First-principles data

compound  space group  case  method  remark  result
tetragonal Cu3AgPd2(101) surface  P4/mmm, tetragonal  t_film = 5.7 Å  r2SCAN  -  vacuum work function 4.51 eV
orthorhombic Ni2CoVSi5(010) surface  Imm2, orthorhombic  t_film = 7.6 Å  r2SCAN  -  average nearest-neighbour interatomic distance 2.292 Å; extent of the slab's atomic coordinates along the surface normal 5.965 Å; shortest interatomic distance 2.211 Å
rhombohedral Bi2ScNaO6  R3, rhombohedral  -  TASK  -  calculated largest eigenvalue gap in the neighborhood of the Fermi level 2.731 eV; calculated HOMO-LUMO gap 1.406 eV
tetragonal ordered Hf0.5Ti0.5In0.5Al0.5  I4/mmm, tetragonal  -  PBEsol  -  polycrystalline longitudinal sound velocity 4.819 km s⁻¹; transverse acoustic velocity v_T in polycrystalline form 2.696 km s⁻¹; elastic-constant Debye temperature T_D 339.0 K
HfSn2S3Se3  R3  sheet, 2 layers  optPBE-vdW  doubtful  VBM depth below vacuum 6.09 eV
monoclinic Na2HOBr  P2_1/m, monoclinic  -  MACE-MPA-0+D3(BJ) (machine-learned potential)  -  B_0 28 GPa
PtCoO2  R-3m  Au substituting for Co, 1 in 7  HSE06  -  energy of substitution 6.88 eV
orthorhombic CoMn5(100) surface  Cmmm, orthorhombic  t_film = 7.0 Å  LDA  doubtful: it includes the strain energy of another functional's geometry  E_surf 4.18 J m⁻²
monoclinic Ga3ScY4C4O4  Pm, monoclinic  -  r2SCAN  -  atomic volume 14.1 Å³ per atom
orthorhombic ordered Sc0.625Al0.375N  Pmmm, orthorhombic  -  r2SCAN  doubtful  mean clamped-ion dielectric constant 8.008; mean long-wavelength refractive index 2.830
trigonal V10Si6C  P-31m, trigonal  substitutional niobium impurity at the vanadium site (site 3 of 3), substituted fraction x = 1/20  r2SCAN+SOC  -  density of states within about 0.4 eV of the Fermi energy 0.646 states/eV per atom
SrNi2Sb2  P4/nmm  neutral Ni vacancy (5-fold site), 30-atom cell, from the pure elements  HSE06  doubtful: it includes the strain energy of another functional's geometry  defect formation enthalpy ΔH_f 0.51 eV
tetragonal Ga4Co5Mn  P4/mmm, tetragonal  -  BEEF-vdW  -  calculated band gap E_g 0.00 eV
trigonal AlInBP3(11-20) surface  P3m1, trigonal  t_film = 3.7 Å  GW (G0W0 from r2SCAN)  -  calculated smallest direct gap 3.092 eV
rhombohedral TlLaSeTe(11-20) surface  R3m, rhombohedral  t_film = 6.7 Å  HSE12s+SOC  doubtful: it includes the strain energy of another functional's geometry  E_surf 0.56 J m⁻²
tetragonal Ag2SrGeSi(100) surface  I4mm, tetragonal  t_film = 6.6 Å  HSE06  -  vacuum work function 3.83 eV
wolframite-type gallium tantalate  -  substitutional lutetium impurity at the tantalum site, substituted fraction x = 1/8  r2SCAN-L  -  total magnetization of the cell 2 μ_B; max. atomic spin moment m_s 0.512 μ_B
trigonal Rh2SrO6(11-20) surface  P-31m, trigonal  t_film = 7.8 Å  HSE06  doubtful: the cells may be in different spin or electronic states, so their differences needn't come from the stated change  conduction band minimum below the vacuum level 5.80 eV
trigonal ordered Mg0.25Zn0.75Se0.75Te0.25  P3m1, trigonal  substitutional antimony impurity at the tellurium site, substituted fraction x = 1/4  GAM  doubtful: the moment doesn't fit the electron count, so bands are partly filled on this k-mesh  total magnetization of the cell 0.558 μ_B; max. atomic spin moment m_s 0.116 μ_B
monoclinic bismuth oxyselenide(100) surface  C2/c, monoclinic  t_film = 4.1 Å  HSE06  -  calculated band gap E_g 2.64 eV
Sn2GeSi  P21/m  (001) surface, 7.0 Å film, hydrogen-capped  PBEsol  -  conduction band minimum below the vacuum level 3.96 eV
damiaoite (In2Pt)  -  substitutional lead impurity at the platinum site, substituted fraction x = 1/8  LDA  -  density of states within about 0.4 eV of the Fermi energy 0.385 states/eV per atom
tetragonal SrTiO3  I4/mcm  H substituting for Ti, 1 in 8  PBEsol+SOC  doubtful: the moment doesn't fit the electron count, so bands are partly filled on this k-mesh  total magnetization of the cell 1.659 μ_B; max. atomic spin moment m_s 0.224 μ_B; maximum magnitude of the site-projected orbital moment 0.002 μ_B
tetragonal ordered Cs0.5Rb0.5Sn2Br5  I422, tetragonal  -  optB88-vdW  -  calculated band gap E_g 2.39 eV